Calculated properties

According to r²SCAN, TiWCN in I41md has a mean density of states in a window of roughly ±0.2 eV centred on E_F of 0.489 states/eV per atom.